Simulation summary

RuPdGa2 [P4/mmm]; DFT-HSE06 (remark: doubtful: it includes the strain energy of another functional's geometry); energy of formation -0.67 eV/atom
gallium(III) telluride (Ga2Te3) [I41md]; DFT-HSE06 (remark: doubtful: it includes the strain energy of another functional's geometry); energy of formation -0.42 eV/atom; vs lab value: Ga2Te3 (α, F-43m): formation enthalpy = -239 kJ/mol
CdHgZn2Se4 [P-42m]; MACE-MPA-0+D3(BJ) (machine-learned potential); energy of formation -0.52 eV/atom
Au2Al2SeS3 [P1]; DFT-r2SCAN; energy of formation -0.78 eV/atom
Cd2HgZnS4 [R3m]; DFT-r2SCAN; energy of formation -0.66 eV/atom
Ti2MoVN4 [P3m1]; LAK (remark: doubtful: it includes the strain energy of another functional's geometry); energy of formation -1.17 eV/atom
KSrRhH6 [F-43m]; DFT-r2SCAN; energy of formation -0.57 eV/atom
Ti2Al3 [Fdd2]; DFT (LDA) (remark: doubtful: it includes the strain energy of another functional's geometry); energy of formation -0.39 eV/atom
PbSn4SeTe4 [I4mm]; PET-OMAD-S (machine-learned potential); energy of formation -0.32 eV/atom
Cu2InGaSe4 [I-42m]; DFT-r2SCAN; energy of formation -0.56 eV/atom
Ca4ZnIn [P4/mmm]; DFT-r2SCAN; energy of formation -0.29 eV/atom
CaEu3Sn8 [P-3m1]; DFT-r2SCAN; energy of formation -0.57 eV/atom
SrCaMg4Zn2Sn2 [Amm2]; DFT-r2SCAN; energy of formation -0.36 eV/atom
Y4Ge2Br3Cl [Cm]; DFT (LDA) (remark: doubtful: it includes the strain energy of another functional's geometry); energy of formation -1.72 eV/atom
Hf2MoAu [P4/mmm]; DFT-r2SCAN; energy of formation -0.39 eV/atom
KLaTl2I6 [R3]; optB88-vdW (remark: doubtful: it includes the strain energy of another functional's geometry); energy of formation -1.48 eV/atom
BaAlInSe2Te2 [Ama2]; DFT-r2SCAN; energy of formation -1.19 eV/atom
Ca2AgIn [P4/mmm]; TPSS; energy of formation -0.36 eV/atom
Ta3TeS [Cmcm]; DFT-r2SCAN (remark: doubtful: it includes the strain energy of another functional's geometry); energy of formation -0.52 eV/atom
diyttrium carbide (Y2C) [P-3m1]; DFT-r2SCAN; energy of formation -0.44 eV/atom
Sn5GeSe6 [C2/m]; PET-MAD-S 1.6 (machine-learned potential); energy of formation -0.36 eV/atom
AgCu2I4 [P-42m]; DFT-HSE06; energy of formation -0.36 eV/atom
LiPd2Au9 [P-3m1]; DFT-HSE06; energy of formation -0.19 eV/atom
CaAg5Si [P4/mmm]; DFT-HSE06 (remark: doubtful: it includes the strain energy of another functional's geometry); energy of formation 0.05 eV/atom